DFT results

According to PET-MAD-S 1.6 (machine-learned potential), Cs4InNbBr12 (space group R-3m) (-0.8% uniaxial strain along [11-20]) has a strain energy per atom of 0.097 meV/atom and an axial stress under uniaxial loading (tensile positive) of -0.108 GPa.
At the PET-OMat-S (machine-learned potential) level, tetragonal ordered InP₀.₅As₀.₅ (space group P4̄m2) (biaxially strained by +2% in the (100) plane) shows a strain energy per atom of 7.481 meV/atom and an average in-plane stress (tensile positive) of 2.079 GPa.
According to DFT-PBE, orthorhombic Ba₂ScTaO₆ (space group Pmm2) (-3% uniaxial strain parallel to [100]) has a strain energy per atom of 11.26 meV/atom and an axial stress under uniaxial loading (tensile positive) of -8.418 GPa.
At the PET-MAD-S 1.6 (machine-learned potential) level, hexagonal MgS (space group P6₃mc) (biaxially strained by +3% in the (0001) plane) shows a strain energy per atom of 13.08 meV/atom and an average in-plane stress (tensile positive) of 3.000 GPa.
At the DFT-PBE level, cubic RuCuAl (space group F4̄3m) (biaxially strained by -3% in the (111) plane) shows a strain energy per atom of 8.294 meV/atom and an average in-plane stress (tensile positive) of -2.928 GPa.
According to PET-OMat-S (machine-learned potential), tetragonal PdNi₆Al (space group P4/mmm) (biaxially strained by -0.8% in the (001) plane) has a strain energy per atom of 0.984 meV/atom and an average in-plane stress (tensile positive) of -1.731 GPa.
According to MACE-MPA-0 (machine-learned potential), monoclinic Mn₂Cu₃ (space group C2/m) (+3% biaxial strain in (001), no Poisson relaxation) has a strain energy per atom of 16.54 meV/atom and an average in-plane stress (tensile positive) of 6.346 GPa.
According to DFT-PBEsol, tetragonal ordered W₀.₇₅Mo₀.₂₅O₃ (space group P4/mmm) (-1% uniaxial strain parallel to [001]) has a strain energy per atom of 2.960 meV/atom and an axial stress under uniaxial loading (tensile positive) of -6.568 GPa.
At the SevenNet-0+D3(BJ) (machine-learned potential) level, a 2D form of GaTe (under an in-plane biaxial strain of -2%) shows a strain energy per atom of 6.240 meV/atom and a mean in-plane 2D stress (positive = tensile) of -1.424 N/m.
According to GFN1-xTB (tight binding), Sn4Ge9Si3 (space group Cm) (-3% biaxial strain in the (100) plane) has a strain energy per atom of 19.08 meV/atom and an average in-plane stress (tensile positive) of -4.091 GPa.
At the MACE-MPA-0 (machine-learned potential) level, rhombohedral Ru₂N (space group R3̄m) (shear strain of +3.6% between the [0001] and [11̄00] directions) shows a strain energy per atom of 2.129 meV/atom and a shear stress component of 1.749 GPa.
At the MACE-MPA-0 (machine-learned potential) level, tetragonal Sr₃ZrHf₂O₉ (space group P4/mmm) (biaxially strained by -1.5% in the (110) plane) shows a strain energy per atom of 6.518 meV/atom and an average in-plane stress (tensile positive) of -4.949 GPa.
According to PET-MAD-S 1.6 (machine-learned potential), B2 RuAl (space group Pm-3m) (+1.2% uniaxial strain along [110]) has a strain energy per atom of 1.566 meV/atom and an axial stress under uniaxial loading (tensile positive) of 3.253 GPa.
According to MACE-MPA-0 (machine-learned potential), half-Heusler ZrCoBi (ε = -1.5% along [001], all other strain components zero) has a strain energy per atom of 3.899 meV/atom and an axial stress under uniaxial loading (tensile positive) of -4.269 GPa.
At the MACE-MPA-0 (machine-learned potential) level, monoclinic ordered Zr₀.₂₅Ti₀.₇₅Si₀.₇₅Ge₀.₂₅ (space group Pm) (biaxially strained by -2.4% in the (001) plane) shows a strain energy per atom of 13.81 meV/atom and an average in-plane stress (tensile positive) of -5.838 GPa.
At the DFT-PBEsol level, a 2D form of ordered HfSe₁.₅Te₀.₅ (under an in-plane biaxial strain of +0.8%) shows a strain energy per atom of 1.064 meV/atom and a mean in-plane 2D stress (positive = tensile) of 0.575 N/m.
At the SevenNet-l3i5 (machine-learned potential) level, SrPdGa3 (space group Cmcm) (+2% uniaxial strain along [100]) (remark: doubtful: it relaxed to a cell whose proportions differ from the given one's by over 8%) shows a strain energy per atom of 0.739 meV/atom and an axial stress under uniaxial loading (tensile positive) of 0.561 GPa.
According to rev-vdW-DF2, cubic perovskite BaMoO₃ (biaxially strained by -1% in the (110) plane) has a strain energy per atom of 2.903 meV/atom and an average in-plane stress (tensile positive) of -3.394 GPa.
According to Stillinger-Weber (force field), trigonal ordered CdS₀.₇₅Te₀.₂₅ (space group P3m1) (-3.6% biaxial strain in (0001), no Poisson relaxation) has a strain energy per atom of 34.16 meV/atom and an average in-plane stress (tensile positive) of -6.328 GPa.
According to DFT-PBE, HfZrTiSiO8 (space group I-4m2) (-0.8% biaxial strain in the (001) plane) has a strain energy per atom of 1.839 meV/atom and an average in-plane stress (tensile positive) of -2.863 GPa.
According to DFT-PBEsol, rutile SnO₂ (space group P4₂/mnm) (biaxially strained by +1% in the (001) plane) has a strain energy per atom of 1.959 meV/atom and an average in-plane stress (tensile positive) of 2.764 GPa.
At the MACE-MPA-0 (machine-learned potential) level, tetragonal Mg₃PdCu₈ (space group P4̄m2) (shear strain of +2.25% between the [100] and [001] directions) shows a strain energy per atom of 1.138 meV/atom and a shear stress component of 1.146 GPa.
At the PET-OMat-S (machine-learned potential) level, trigonal MgZn₂Te₃ (space group P3m1) (biaxially strained by -1.6% in the (112̄0) plane) shows a strain energy per atom of 3.438 meV/atom and an average in-plane stress (tensile positive) of -1.111 GPa.
At the PET-OMAD-S (machine-learned potential) level, monoclinic GeSiN₂O (space group Cc) (biaxially strained by +0.5% in the (100) plane) shows a strain energy per atom of 0.582 meV/atom and an average in-plane stress (tensile positive) of 1.395 GPa.
According to EAM (force field), L11 NiCu (-2.4% uniaxial strain parallel to [11̄00]) has a strain energy per atom of 3.965 meV/atom and an axial stress under uniaxial loading (tensile positive) of -4.564 GPa.
At the WC level, tetragonal PtBi₄ (space group P4/nbm) (shear strain of +5.4% between the [110] and [001] directions) (remark: doubtful: it includes the strain energy of another functional's geometry) shows a strain energy per atom of 0.579 meV/atom.
At the PET-OMAD-S (machine-learned potential) level, a 2D form of ordered W₀.₅Mo₀.₅O₃ (under an in-plane biaxial strain of -1%) (remark: doubtful) shows a strain energy per atom of 2.511 meV/atom and a mean in-plane 2D stress (positive = tensile) of -2.409 N/m.
At the vdW-DF2 level, ZnSiO3 (space group C2/m) (-2.4% biaxial strain in the (010) plane) shows a strain energy per atom of 14.13 meV/atom and an average in-plane stress (tensile positive) of -9.159 GPa.
According to DFT (LDA), rhombohedral ordered Ga₀.₅Al₀.₅Sb (space group R3m) (biaxially strained by -3% in the (0001) plane) has a strain energy per atom of 22.03 meV/atom and an average in-plane stress (tensile positive) of -4.193 GPa.
According to PET-MAD-S 1.6 (machine-learned potential), monoclinic ordered Sn₀.₅Si₀.₅Ge₄C (space group Cm) (biaxially strained by -1.6% in the (010) plane) has a strain energy per atom of 5.761 meV/atom and an average in-plane stress (tensile positive) of -3.049 GPa.
According to SevenNet-l3i5 (machine-learned potential), trigonal InGaAlN₃ (space group P3m1) (ε = +3.6% along [112̄0], all other strain components zero) has a strain energy per atom of 12.93 meV/atom and an axial stress under uniaxial loading (tensile positive) of 8.834 GPa.
According to DFT-PBEsol, hexagonal Ga₃V₃N₈ (space group P6̄) (biaxially strained by +2% in the (0001) plane) has a strain energy per atom of 8.248 meV/atom and an average in-plane stress (tensile positive) of 5.292 GPa.